Simulation summary

- CoVSi (space group Pnma): DFT (r2SCAN) mean Bader basin volume (V) 9.9 Å³, mean Bader basin volume (Co) 12.7 Å³, mean Bader basin volume (Si) 13.2 Å³
- Pt9CoNb2 (space group P4/mmm): DFT (r2SCAN) quadrupole coupling size (Co) 46.3 MHz, highest NQR line (Co) 9.91 MHz